When gaseous B(NH2)(NHtBu)2 (name: aminobis(tert-butylamino)borane) is calculated with G0W0@ωB97X-D3(BJ)//ωB97X-D3(BJ) (remark: not checked against measurements), the binding energy of occupied level 19 counted down from the HOMO, degenerate levels counted once is 22.2 eV, the binding energy of occupied level 20 counted down from the HOMO, degenerate levels counted once is 24.1 eV, the binding energy of occupied level 21 counted down from the HOMO, degenerate levels counted once is 26.3 eV, the binding energy of occupied level 22 counted down from the HOMO, degenerate levels counted once is 27.1 eV and the binding energy of occupied level 23 counted down from the HOMO, degenerate levels counted once is 27.7 eV.
When gaseous SiCl3(NH3) (name: amminetrichlorosilicon) is calculated with G0W0@ωB97X-D3(BJ)//ωB97X-D3(BJ) (remark: not checked against measurements), the binding energy of occupied level 19 counted down from the HOMO, degenerate levels counted once is 29.0 eV.
When gaseous CuH(vtms) (name: hydrido(vinyltrimethylsilane)copper) is calculated with G0W0@ωB97X-D3(BJ)//ωB97X-D3(BJ) (remark: not checked against measurements), the binding energy of occupied level 19 counted down from the HOMO, degenerate levels counted once is 25.1 eV.
When gaseous IrCl(PF3)2 (name: chlorobis(trifluorophosphine)iridium) is calculated with G0W0@ωB97X-D3(BJ)//ωB97X-D3(BJ) (remark: not checked against measurements), the binding energy of occupied level 19 counted down from the HOMO, degenerate levels counted once is 24.6 eV, the binding energy of occupied level 20 counted down from the HOMO, degenerate levels counted once is 39.0 eV and the binding energy of occupied level 21 counted down from the HOMO, degenerate levels counted once is 40.6 eV.
When gaseous IrCp(PMe3) (name: (cyclopentadienyl)(trimethylphosphine)iridium) is calculated with G0W0@ωB97X-D3(BJ)//ωB97X-D3(BJ) (remark: not checked against measurements), the binding energy of occupied level 19 counted down from the HOMO, degenerate levels counted once is 14.2 eV, the binding energy of occupied level 20 counted down from the HOMO, degenerate levels counted once is 14.9 eV, the binding energy of occupied level 21 counted down from the HOMO, degenerate levels counted once is 15.4 eV, the binding energy of occupied level 22 counted down from the HOMO, degenerate levels counted once is 17.3 eV, the binding energy of occupied level 23 counted down from the HOMO, degenerate levels counted once is 17.7 eV and the binding energy of occupied level 24 counted down from the HOMO, degenerate levels counted once is 18.0 eV.
When gaseous Ta(NtBu)(NEtMe)2 (name: (tert-butylimido)bis(ethylmethylamido)tantalum) is calculated with G0W0@ωB97X-D3(BJ)//ωB97X-D3(BJ) (remark: not checked against measurements), the binding energy of occupied level 19 counted down from the HOMO, degenerate levels counted once is 15.7 eV, the binding energy of occupied level 20 counted down from the HOMO, degenerate levels counted once is 15.9 eV, the binding energy of occupied level 21 counted down from the HOMO, degenerate levels counted once is 16.3 eV, the binding energy of occupied level 22 counted down from the HOMO, degenerate levels counted once is 17.1 eV, the binding energy of occupied level 23 counted down from the HOMO, degenerate levels counted once is 19.3 eV and the binding energy of occupied level 24 counted down from the HOMO, degenerate levels counted once is 21.5 eV.
We ran G0W0@ωB97X-D3(BJ)//ωB97X-D3(BJ) on gaseous Rh(NH2)(chd) (name: amido(1,3-cyclohexadiene)rhodium) (remark: not checked against measurements) and found that its binding energy of occupied level 19 counted down from the HOMO, degenerate levels counted once is 20.1 eV, its binding energy of occupied level 20 counted down from the HOMO, degenerate levels counted once is 23.4 eV, its binding energy of occupied level 21 counted down from the HOMO, degenerate levels counted once is 24.0 eV, its binding energy of occupied level 22 counted down from the HOMO, degenerate levels counted once is 24.8 eV and its binding energy of occupied level 23 counted down from the HOMO, degenerate levels counted once is 26.4 eV.
We ran G0W0@ωB97X-D3(BJ)//ωB97X-D3(BJ) on gaseous V(CF3)Cl3 (name: trichloro(trifluoromethyl)vanadium) (remark: not checked against measurements) and found that its binding energy of occupied level 19 counted down from the HOMO, degenerate levels counted once is 23.4 eV, its binding energy of occupied level 20 counted down from the HOMO, degenerate levels counted once is 25.4 eV, its binding energy of occupied level 21 counted down from the HOMO, degenerate levels counted once is 25.8 eV, its binding energy of occupied level 22 counted down from the HOMO, degenerate levels counted once is 38.2 eV and its binding energy of occupied level 23 counted down from the HOMO, degenerate levels counted once is 40.6 eV.
When gaseous Co(iPr-amd)2 (name: bis(N,N'-diisopropylacetamidinato)cobalt) is calculated with G0W0@ωB97X-D3(BJ)//ωB97X-D3(BJ) (remark: not checked against measurements), the binding energy of occupied level 19 counted down from the HOMO, degenerate levels counted once is 12.1 eV, the binding energy of occupied level 20 counted down from the HOMO, degenerate levels counted once is 12.2 eV, the binding energy of occupied level 21 counted down from the HOMO, degenerate levels counted once is 12.2 eV, the binding energy of occupied level 22 counted down from the HOMO, degenerate levels counted once is 12.5 eV, the binding energy of occupied level 23 counted down from the HOMO, degenerate levels counted once is 12.5 eV and the binding energy of occupied level 24 counted down from the HOMO, degenerate levels counted once is 12.9 eV.
When gaseous WF6(NHMe2) (name: (dimethylamine)hexafluorotungsten) is calculated with G0W0@ωB97X-D3(BJ)//ωB97X-D3(BJ) (remark: not checked against measurements), the binding energy of occupied level 19 counted down from the HOMO, degenerate levels counted once is 18.1 eV, the binding energy of occupied level 20 counted down from the HOMO, degenerate levels counted once is 18.6 eV, the binding energy of occupied level 21 counted down from the HOMO, degenerate levels counted once is 22.6 eV, the binding energy of occupied level 22 counted down from the HOMO, degenerate levels counted once is 24.3 eV, the binding energy of occupied level 23 counted down from the HOMO, degenerate levels counted once is 30.2 eV and the binding energy of occupied level 24 counted down from the HOMO, degenerate levels counted once is 36.1 eV.
We ran G0W0@ωB97X-D3(BJ)//ωB97X-D3(BJ) on gaseous V(NEtMe)2 (name: bis(ethylmethylamido)vanadium) (remark: not checked against measurements) and found that its binding energy of occupied level 19 counted down from the HOMO, degenerate levels counted once is 19.1 eV, its binding energy of occupied level 20 counted down from the HOMO, degenerate levels counted once is 21.2 eV, its binding energy of occupied level 21 counted down from the HOMO, degenerate levels counted once is 24.0 eV and its binding energy of occupied level 22 counted down from the HOMO, degenerate levels counted once is 26.7 eV.
When gaseous Hf(OMe)4(NMe3) (name: tetramethoxo(trimethylamine)hafnium) is calculated with G0W0@ωB97X-D3(BJ)//ωB97X-D3(BJ) (remark: not checked against measurements), the binding energy of occupied level 19 counted down from the HOMO, degenerate levels counted once is 23.2 eV, the binding energy of occupied level 20 counted down from the HOMO, degenerate levels counted once is 29.0 eV and the binding energy of occupied level 21 counted down from the HOMO, degenerate levels counted once is 29.4 eV.
When gaseous Co(NH2)(iPr-amd) (name: amido(N,N'-diisopropylacetamidinato)cobalt) is calculated with G0W0@ωB97X-D3(BJ)//ωB97X-D3(BJ) (remark: not checked against measurements), the binding energy of occupied level 19 counted down from the HOMO, degenerate levels counted once is 12.5 eV, the binding energy of occupied level 20 counted down from the HOMO, degenerate levels counted once is 12.6 eV, the binding energy of occupied level 21 counted down from the HOMO, degenerate levels counted once is 12.7 eV, the binding energy of occupied level 22 counted down from the HOMO, degenerate levels counted once is 12.8 eV, the binding energy of occupied level 23 counted down from the HOMO, degenerate levels counted once is 12.8 eV and the binding energy of occupied level 24 counted down from the HOMO, degenerate levels counted once is 13.3 eV.
We ran G0W0@ωB97X-D3(BJ)//ωB97X-D3(BJ) on gaseous P(OEt)3 (name: triethoxyphosphine) (remark: not checked against measurements) and found that its binding energy of occupied level 19 counted down from the HOMO, degenerate levels counted once is 20.6 eV, its binding energy of occupied level 20 counted down from the HOMO, degenerate levels counted once is 21.2 eV, its binding energy of occupied level 21 counted down from the HOMO, degenerate levels counted once is 24.3 eV, its binding energy of occupied level 22 counted down from the HOMO, degenerate levels counted once is 31.0 eV and its binding energy of occupied level 23 counted down from the HOMO, degenerate levels counted once is 32.5 eV.
When gaseous Mo(tBu)F5 (name: (tert-butyl)pentafluoromolybdenum) is calculated with G0W0@ωB97X-D3(BJ)//ωB97X-D3(BJ) (remark: not checked against measurements), the binding energy of occupied level 19 counted down from the HOMO, degenerate levels counted once is 35.8 eV and the binding energy of occupied level 20 counted down from the HOMO, degenerate levels counted once is 36.7 eV.
When gaseous VCl3(OEt) (name: trichloro(ethoxo)vanadium) is calculated with G0W0@ωB97X-D3(BJ)//ωB97X-D3(BJ) (remark: not checked against measurements), the binding energy of occupied level 19 counted down from the HOMO, degenerate levels counted once is 17.1 eV, the binding energy of occupied level 20 counted down from the HOMO, degenerate levels counted once is 17.1 eV, the binding energy of occupied level 21 counted down from the HOMO, degenerate levels counted once is 21.2 eV, the binding energy of occupied level 22 counted down from the HOMO, degenerate levels counted once is 24.8 eV, the binding energy of occupied level 23 counted down from the HOMO, degenerate levels counted once is 24.8 eV and the binding energy of occupied level 24 counted down from the HOMO, degenerate levels counted once is 31.4 eV.